Mn₅PbBr₁₂ (C2/m) by r2SCAN+U+rVV10 -> electron effective mass along [010] 1.2 m₀, electron effective mass along [100] 1.2 m₀
TlGeClF₂ (P2₁/m) by r2SCAN+rVV10 -> electron effective mass along [010] 0.95 m₀, conduction-band effective mass 19° off the bc-plane normal 1.1 m₀, effective electron mass at 19° to the c direction 1.2 m₀
nickel manganite (P1) by r2SCAN+U -> effective mass of electrons at an angle of 8° to [110] 1.1 m₀, effective mass of electrons at an angle of 5° to [11̄0] 1.4 m₀, electron effective mass along a direction 8° from the reciprocal axis c* 5.5 m₀
CuCoCl3 (C2/m) by r2SCAN+U+rVV10 -> electron effective mass along [010] 7.8 m₀, effective mass of electrons at an angle of 10° to [101̄] 9.9 m₀, electron effective mass along a direction 20° from the reciprocal axis c* 30 m₀
CaLiSb (Pnma) by r²SCAN -> electron effective mass along [010] 0.29 m₀, effective electron mass in the c direction 0.65 m₀, electron effective mass along [100] 1.1 m₀
LuAP (Cmcm) by r²SCAN -> electron effective mass along [010] 0.39 m₀, electron effective mass along [100] 0.39 m₀, effective electron mass in the c direction 0.43 m₀
PdNi₂Cs₂S₄ (Fmmm) by r2SCAN+rVV10 -> electron effective mass along [010] 0.59 m₀, electron effective mass along [100] 2.7 m₀, effective electron mass in the c direction 2.7 m₀
CsMgSbCl6 (P312) by r2SCAN+rVV10 -> m_n* parallel to the (001) plane 1.7 m₀, effective electron mass in the c direction 4.0 m₀
Cs3Rb2TlCl6 (C2/m) by r2SCAN+rVV10 -> electron effective mass along [010] 0.47 m₀, effective electron mass in the c direction 0.58 m₀
Sr₄SCl₆ (P4₂/nmc) by r2SCAN+rVV10 -> m_n* parallel to the (001) plane 0.46 m₀, effective electron mass in the c direction 0.40 m₀
Tm₅As₂O₁₀Cl (C2/m) by r²SCAN -> electron effective mass along a direction 5° from the reciprocal axis c* 1.1 m₀, electron effective mass along [010] 1.3 m₀, electron effective mass m_e* at 5° from a 5.4 m₀
Sr₂As₆O₁₁ (P1) by r²SCAN -> conduction-band effective mass at 19° to the b direction 1.3 m₀, electron effective mass m_e* at 15° from a 3.8 m₀, electron effective mass along a direction 10° from the reciprocal axis c* 17 m₀